We ran HISS on Hf2Sn (I4/mmm, tetragonal) and found that its atomic volume is 21.6 Å³/atom.